Interstitial Pd in ordered ZnSe$_{0.25}$S$_{0.75}$ in #215 (ordered phase of the alloy) was studied in HSE06 (remark: a lower state may be missing; this method missed its lab check), where its lowest thermodynamically stable charge state equals 0.00 e.
A Ga atom (bonded to 5 O; 3.46 Å from the defect) at an O vacancy holding one H (charge -1; as H on metal; the missing O was bonded to 3 Ga; nearest metals Ga at 1.8 Å, Ga at 1.8 Å, Ga at 2.5 Å, Ga at 3.4 Å and Ga at 3.7 Å) in gallium zinc oxide (amorphous, 5 Ga per 1 Zn) was studied in HSE06 on r²SCAN geometries (remark: such values missed their lab check; a learned potential made the glass; metals trap two of the electrons), where its quadrupole interaction constant C_Q of the ⁷¹Ga nucleus equals -12.6 MHz.
Within HISS, Rh on Hf's site in HfZrO4 in Pc (net spin 0 μB at charge -1 and 1 μB at charge -2) (remark: the host also self-traps holes; such barriers missed their lab check, and real ones can be far lower) is found to have a classical barrier to hole trapping by the defect in charge state -2, from configuration-coordinate curves of 1.62 eV and a Marcus activation energy for hole capture by the defect in charge state -2 of 0.95 eV.
Within PW6B95-D3(BJ)//ωB97X-D3(BJ), the reactant complex of the gas-phase insertion WH2Cp2 + GeH2 → WH(GeH3)Cp2 (singlet) (remark: not checked against measurements) is found to have a H − H(separated reactants) at 298 K of -98.6 kJ mol⁻¹.
La on Hf's site next to interstitial Cu in monoclinic HfO2 in P21/c (charge -1, spin 1/2, about C1 symmetry, nucleus: O with 1 Cu at 1.94 Å, 2 Hf at 2.09 to 2.10 Å and 1 La at 2.42 Å, 1.94 Å from the atom with the most spin) was studied in HSE06 (remark: this charge is never the stable one), where its ¹⁷O A$_{iso}$ equals -27.8 MHz, its ¹⁷O anisotropic HFCC A$_{aniso}$ (A∥ = A$_{iso}$ + 2A_aniso) equals -13.2 MHz, its e²qQ/h for ¹⁷O equals 3.09 MHz, its EFG asymmetry (V$_{xx}$ − V$_{yy}$)/V$_{zz}$ equals 0.65, its Voronoi spin population of the atom equals 0.079 electrons and its s-projected spin magnetization within the atom's PAW sphere equals 0.003 electrons.
Ti on Zr's site next to a vacancy of O in monoclinic ZrO2 in P21/c (charge 0, spin 1, on the O site with 3 Zr at a mean 2.09 Å, about C1 symmetry, nucleus: Ti with 6 O at 2.04 to 2.28 Å, part of the defect and with the most spin) was studied in HSE06 (remark: transition-metal guests' couplings missed their lab check; the orbital term is left out, and may be large), where its dipolar hyperfine constant T for ⁴⁷Ti (A∥ = a$_{iso}$ + 2T) equals 8.59 MHz.
Within HSE06-D3(BJ)//r²SCAN+rVV10, a neutral Zn atom on Ga's site in clean GaP(110) surface (lateral cell area of 1.25 nm²) (remark: r2SCAN+rVV10 missed its lab check; its electronic state is in doubt) is found to have a surface segregation energy from the 6th atomic layer, negative if favorable of -0.51 eV, an energy change on moving the atom from the sixth layer to the second layer of -0.04 eV, a subsurface segregation energy from layer 6 to layer 3, negative if favored of -0.07 eV and an E$_{seg}$, 6th → 4th layer (negative if favorable) of -0.03 eV.
the gas-phase ligand exchange NiCl2 + Al(N(CH3)2)3 → Ni(N(CH3)2)Cl + Al(N(CH3)2)2Cl was studied in ωB97X-D3(BJ), where its Δ$_{r}$S(298 K, 1 bar) equals 37.0 J/(mol K) and its change in zero-point energy on reaction equals -1.0 kJ mol⁻¹.
a single Sb adatom at a close-packed step of V(110) was studied in transition-state theory on r²SCAN+rVV10 with PBEsol's prefactor (remark: this method missed its lab check on barriers), where its ledge-diffusion hop rate per path along the step bottom at 25 °C equals 45000 s⁻¹, its ledge-diffusion hop rate per path along the step bottom at 100 °C equals 1.6e+06 s⁻¹, its ledge-diffusion hop rate per path along the step bottom at 250 °C equals 9.1e+07 s⁻¹ and its ledge-diffusion hop rate per path along the step bottom at 400 °C equals 8.6e+08 s⁻¹.
Within r²SCAN+rVV10, a free-standing (-111) film of 6 cation layers cut from monoclinic (P21/c) Hf0.5Zr0.5O2 (Hf and Zr in alternate planes, bare, doped with 1 La for Hf and 1 F for O per 44 Å² cell, dopants in the middle layers) (remark: not checked against measurements; the k-mesh can miss a band edge) is found to have an IP (surface with the higher vacuum level) of 6.83 eV, an ionization energy (IE) on the side with the lower vacuum energy of 6.47 eV, an electron affinity χ on the side with the higher vacuum level of 3.19 eV, an electron affinity (EA) on the lower-vacuum-level side of 2.83 eV and a calculated energy band gap (counting any surface states) of 3.65 eV.
Within RPBE//r²SCAN+rVV10, the reaction OH* + EtOH → OEt* + H2O (surface group's replacement) on OH-terminated β-Ga$_{2}$O$_{3}$(010) with 5.8 terminal OH/nm² plus 5.8 bridging OH/nm² (lateral cell area of 1.37 nm²) (remark: not checked against measurements) is found to have a reactant adsorption energy (negative if bound) of -0.01 eV, a reaction energy from separated reactants to separated products of 0.33 eV, an E(adsorbed products) − E(separated reactants), before desorption of -0.01 eV and a desorption energy E$_{des}$ (gaseous product) of 0.34 eV.
the gas-phase protonolysis TS for WF$_{6}$ + CH$_{3}$CH$_{2}$OH → W(CH$_{3}$CH$_{2}$O)F$_{5}$ + HF (on the S = 0 spin surface) was studied in ωB97X-D3(BJ), where its magnitude of ν$_{imag}$ equals 359 1/cm and its Σq_Hirshfeld (atoms of reactant 1) equals -0.13 e.
Substitutional P on the O site in B4 ZnO (total magnetization (μB): 0 for q = +5, 1 for q = +4, metastable minimum for q = +5) was studied in r²SCAN (remark: it has rearranged away from the named sites; the same atoms are lower as another defect; one charge is never the lowest (negative U); an unsure charge correction), where its total mass-weighted distortion ΔQ (+5/+4) equals 6.36 amu^½ Å and its largest atomic displacement between the +5 and +4 charge states equals 0.52 Å.
Substitutional Hf on the Al site paired with interstitial H in theta-Al$_{2}$O$_{3}$ in #12 (charge -1, spin 1/2, on the Al site with 6 O at a mean 1.93 Å, about Cs symmetry, nucleus: O with 3 Al at 1.77 to 1.82 Å, 3.48 Å from the atom with the most spin) was studied in r²SCAN on HSE06 geometries, where its e²qQ/h for ¹⁷O equals 3.45 MHz and its Voronoi spin population of the atom equals 0.056 electrons.
NiSi thermal ALD (NiCl$_{2}$ pulse, then SiHCl$_{3}$ pulse, then H$_{2}$ pulse) on the Ni/Si-terminated (010) face of NiSi, axes b < a < c (doses: 10 Pa for 2 s then 100 Pa for 10 s then 100 Pa for 10 s, with 5 s purges) was studied in a mean-field microkinetic model on rev-vdW-DF2 (worse than guessing on published processes) (remark: this model missed its lab check; growth may be false or begin too cold, as the functionals may put it too far downhill; growth from the precursor alone may be false; saturation is unsure, as dense layers rebuild the surface; unlimited, CVD-like growth from an endless supply of gas, off the film's composition; the amount may depend on the film's assumed reach), where its net Ni gain per ALD cycle at a substrate temperature of 400 °C equals 36 atoms/nm² and its net Si gain per ALD cycle at a substrate temperature of 400 °C equals 18 atoms/nm².
Nb/InP(110) (single adatom, bare surface) was studied in r²SCAN+rVV10 (remark: the adatom is only metastable, as it can enter the surface; the adatom is metastable, as it's lower once it enters or rearranges the surface; it lies within the top layers, so is no ordinary adatom), where its distance to the closest P atom at the energetically most favorable site equals 2.43 Å, its adatom z coordinate at its ground-state site, with the clean surface's topmost atom at z = 0 equals -0.21 Å, its Bader charge q in the most favorable site equals 1.03 e and its magnitude of the adatom's Hirshfeld magnetic moment (spin only) at the lowest-energy site equals 0.70 μB.
Within ωB97M-V//ωB97X-D3(BJ), the gas-phase dissociation GeCl3(hfac)⁺ → GeCl2(hfac) + Cl⁺ (hfac: hexafluoroacetylacetonato) (remark: not checked against measurements) is found to have an E$_{diss}$ at 0 K of 6.12 eV.
The reaction O-SiMe2Cl* + H2O → O-SiMe2(OH)* + HCl (co-reactant's ligand exchange; following O-H* + SiMe2Cl2 → O-SiMe2Cl* + HCl; the grafted Si is bonded to one O of the surface) on (101) surface of α-cristobalite SiO$_{2}$ with 4.9 Q³ silanols per nm² (lateral cell size 1.63 nm²) was studied in HSE06-D3(BJ)//r²SCAN+rVV10 with a CCSD(T) cluster correction (remark: not checked against measurements), where its E$_{ads}$ before reaction (negative = bound) equals -0.70 eV, its reaction energy from separated reactants to separated products equals -0.18 eV, its energy of reaction with all products still adsorbed, relative to the isolated reactants equals -0.59 eV and its desorption energy of the gaseous byproduct equals 0.41 eV.
Within PBEsol on HSE06 geometries, interstitial Ag in beta-Si$_{3}$N$_{4}$ (charge -2, spin 1/2, about Cs symmetry, nucleus: Ag with 6 N at 2.55 to 2.89 Å and 5 Si at 2.63 to 2.92 Å, part of the defect, 2.7 Å from the atom with the most spin) (remark: transition-metal guests' couplings missed their lab check; this charge is never the stable one) is found to have a silver-107 anisotropic hyperfine interaction parameter b (with A∥ = a + 2b) of 0.80 MHz.
Within HSE06 (partly with r²SCAN force constants) + T-matrix and Boltzmann transport, substitutional Cu on the B site in zincblende BP in #216 ([defect] = 1×10²⁰ cm⁻³, q = -2, ignoring scattering from mobile carriers) (remark: the same calculation in r2SCAN missed its lab check on dopants that give free carriers; from a small supercell, whose images affect the defect strongly) is found to have an average mass-only phonon-defect scattering rate at 1.5 THz of 0.11 ns⁻¹, an average mass-only phonon-defect scattering rate at 2 THz of 0.37 ns⁻¹, an average mass-only phonon-defect scattering rate at 3 THz of 2.5 ns⁻¹, an average mass-only phonon-defect scattering rate at 4 THz of 14 ns⁻¹, an average mass-only phonon-defect scattering rate at 6 THz of 220 ns⁻¹ and an average mass-only phonon-defect scattering rate at 8 THz of 85 ns⁻¹.
An ordered monolayer of C6H6O (R-OH → RO* + H*, R = phenyl, H* on a surface anion) on unmodified AlN (10$\bar{1}$0) surface (surface density 3.24 molecules per nm², 1 in each cell) was studied in rev-vdW-DF2 (remark: this kind of calculation missed its lab check; such changes were mostly too negative), where its vacuum level shift ΔE$_{vac}$ on coating, excluding band bending equals -0.85 eV.
CoAl in #221 (strained along the (100) plane normal, no lateral cell relaxation) was studied in r²SCAN (remark: run without spin, though a magnetic state lies lower at the highest stress), where its length of the most stretched Co–Co bond at 15% tensile strain equals 3.243 Å, its length of the most stretched Co–Co bond at 18% tensile strain equals 3.327 Å, its length of the most stretched Co–Co bond at 21% tensile strain equals 3.412 Å, its length of the most stretched Co–Co bond at 24% tensile strain equals 3.497 Å and its length of the most stretched Co–Co bond at 27% tensile strain equals 3.581 Å.
Within r²SCAN, an In atom (bonded to 4 O; 2.97 Å from the defect) at an O vacancy (charge +2; the missing O was bonded to 4 In; nearest metals In at 2.3 Å, In at 2.4 Å, In at 2.5 Å, In at 2.8 Å and In at 3.0 Å) in indium gallium oxide (amorphous, 2 In per 1 Ga) (remark: not checked against measurements; a learned potential made the glass; without the cell's charged background, about 0.2 eV higher per unit of positive charge; with the core hole its sign may differ) is found to have an initial-state chemical shift of the In 1s binding energy from its mean in the defect-free film of 1.00 eV and a ΔE$_{B}$(In 1s, initial state) with respect to the same site in the defect-free cell of 0.22 eV.
an O vacancy decorated with 2 H atoms in the interfacial region of orthorhombic Hf$_{0.5}$Zr$_{0.5}$O$_{2}$(100) on amorphous SiO$_{2}$ (within orthorhombic-phase Hf$_{0.5}$Zr$_{0.5}$O$_{2}$ at a distance of 1.8 Å from interface 1) was studied in HSE06 (remark: one site in one model; a metastable level; the passivant doesn't stay bonded at the defect; the defect moves or rebonds away from this site; a nearby site is lower; a lower state of another sort isn't counted; this method missed its lab check), where its CTL (+4/+2) relative to the o-Hf$_{0.5}$Zr$_{0.5}$O$_{2}$ VBM equals 3.93 eV.
An In atom (bonded to 6 O; 3.14 Å from the defect) at interstitial H (charge +1; as a hydroxyl; nearest metals Ga at 2.4 Å, Ga at 2.5 Å, Zn at 2.9 Å, In at 3.1 Å and Ga at 3.2 Å) in amorphous oxide with a metal composition of In:Ga:Zn = 1:2:1 was studied in r²SCAN (remark: not checked against measurements; a learned potential made the glass; without the cell's charged background, about 0.2 eV higher per unit of positive charge; with the core hole its sign may differ), where its initial-state chemical shift of the In 1s binding energy from its mean in the defect-free film equals -0.33 eV and its ΔE$_{B}$(In 1s, initial state) with respect to the same site in the defect-free cell equals -0.02 eV.
Within PBE0-D3(BJ)//ωB97X-D3(BJ), an intermediate of the proton-transfer (protolysis) reaction Mo(NH$_{2}$)$_{3}$Cl$_{2}$ + NH$_{3}$ → Mo(NH$_{2}$)$_{4}$Cl + HCl in the gas phase (doublet, whose only reacting bonds are the old H-N and the new Mo-N, off the path) (remark: not checked against measurements) is found to have a H − H(separated reactants) at 298 K of 4.2 kJ mol⁻¹.
the reaction AlH3(N(CH3)3)* → AlH3* + N(CH3)3* on Ru(0001) precovered with 9.8 O per nm² (1.02 nm² cell) was studied in harmonic transition-state theory on r²SCAN+rVV10//rev-vdW-DF2 (remark: the same calculation in rev-vdW-DF2 missed its lab check on clean surfaces' barriers; it may split as it lands; the barrier may be too high, as the path starts above the reactants' lowest state; may be too fast, as any rise to the separated fragments isn't counted), where its log10 k$_{fwd}$ (s⁻¹) at 200 °C equals -5.3, its log10 k$_{fwd}$ (s⁻¹) at 300 °C equals -2.1 and its log10 k$_{fwd}$ (s⁻¹) at 400 °C equals 0.2.
Within harmonic transition-state theory on r²SCAN+rVV10//rev-vdW-DF2, the surface reaction Mo(CO)6(ads) + O(ads) → Mo(CO)5(ads) + CO2(ads) on Mo(111) (remark: the same calculation in rev-vdW-DF2 missed its lab check on barriers; a lower minimum lies just before the saddle) is found to have a log10(k$_{f}$/s⁻¹) at 200 °C, per site at unit coverages of -0.5.
Within rev-vdW-DF2, H adatom on mixed-terminated (Ru/Si) CsCl-type RuSi(110) in the presence of 7.2 adsorbed Cl per nm² (lateral cell area: 0.97 nm²) is found to have a shortest H–Ru bond length between adsorbate and surface of 1.67 Å and a shortest H–Si bond length between adsorbate and surface of 1.87 Å.
A Zn atom (neighbours O at 1.93, 1.99 and 2.00 Å; H at 1.70 Å; nearest metal Zn at 2.80 Å; 1.7 Å from the defect) at an O vacancy holding one H (charge 0; as H on metal; the missing O was bonded to 1 Ga and 2 Zn; nearest metals Zn at 1.6 Å, Ga at 1.9 Å, Zn at 1.9 Å, Ga at 3.3 Å and Ga at 3.4 Å) in gallium zinc oxide (amorphous, 1 Ga per 1 Zn) was studied in HSE06 on r²SCAN geometries (remark: a learned potential made the glass; this form is never the stable one in HSE06), where its s-projected atomic spin population (PAW sphere) equals 0.010 electrons, its p-projected spin density integrated over the atomic PAW sphere equals 0.013 electrons and its n$_{d}$↑ − n$_{d}$↓ in the atom's PAW sphere equals 0.005 electrons.
Within HSE06 on r²SCAN geometries, an O atom (bonded to 1 In, 1 Ga and 1 Zn; 2.68 Å from the defect) at an O vacancy (charge +2; the missing O was bonded to 1 Ga and 3 Zn; nearest metals Zn at 2.0 Å, Zn at 2.5 Å, Zn at 2.8 Å, Zn at 2.8 Å and Ga at 3.0 Å) in amorphous oxide with a metal composition of In:Ga:Zn = 1:3:6 (remark: such values missed their lab check; a learned potential made the glass; includes a lasting rearrangement of the glass) is found to have a ¹⁷O quadrupolar coupling constant C_Q of 6.49 MHz.
Within r²SCAN-D4/SMD//B3LYP-D4, the aqueous HF + H$_{3}$O⁺ etch step on an oxidized Ti nitride surface (cluster TiF$_{3}$-NHTi(OH)$_{3}$, Ti-N bond broken) (explicit solvation by 3 extra waters, 1 molar etchant in preassociated form, bond from metal to entering group formed first) (remark: this method missed its lab check; the metal has fewer neighbors than in many solids, so may react far more easily than its film; the metal may hold too few waters; ωB97M-V's barriers on metals are below measured ones; forms with a further bridge, which can be much lower, were left out) is found to have a Gibbs free energy barrier at 25 °C (largest rise from the reactants or any preceding minimum) of 32.5 kJ mol⁻¹ and a log10 k (Eyring, per bond, k in s⁻¹, 25 °C, 1 M preassociated etchant) of 7.1.